According to SG4, CuGa3P2S2 [P-4m2] has a lowest optical phonon at the zone centre (negative if imaginary) of 66.98 cm⁻¹.